First-principles data

With RPBE, we obtain for a near-interface Si dangling bond with three C neighbours in SiO$_{2}$ on the polar 4H-SiC surfaces (0.8 Å into the 4H-SiC from interface 1, the Si face, (0001), of 4H-SiC against SiO2, total charge 0, reaction: among the atoms of Si-H + H2S, a step that breaks Si-H and S-H and forms Si-H, Si-S and O-H) (remark: one path at one site in one model; not checked against measurements) an energy of the initial state relative to the neutral passivated site alone and H2S in the gas of 1.71 eV and an energy of the final state relative to the neutral passivated site alone and H2S in the gas of 2.48 eV.